Calculated properties

amorphous InGaZnO4 (a-InGaZnO4), O atom (bonded to 2 In and 2 Zn; 2.78 Å from the defect) at interstitial H (charge -1; as H on metal; nearest metals In at 2.1 Å, In at 2.1 Å, Zn at 2.7 Å, Ga at 2.7 Å and In at 2.7 Å) by r2SCAN meta-GGA (remark: not checked against measurements; a learned potential made the glass; usually not the lowest form at this charge; without the cell's charged background, about 0.2 eV higher per unit of positive charge; with the core hole its sign may differ) → initial-state O 1s binding-energy shift (relative to its element's mean in the defect-free film) -0.01 eV, initial-state O 1s binding-energy shift (relative to the same atom without the defect) -0.08 eV